First-principles data

bare β-Si3N4(10-10), Cl atom (in Cl2Zr; bonded to Zr) of reacted ZrCl4 (split into Cl2Zr (on N and Si) and 2 × Cl (on Si)), coverage 0.76 per nm² / r²SCAN+rVV10 (remark: other products may be lower) / length of the Cl–Zr bond 2.34 Å / height h above the top non-H atom of the adsorbate-free slab 3.1 Å